Computed values

According to rVV10, ScInSb₂S₆ (R3m) has a theoretical smallest direct gap of 0.785 eV.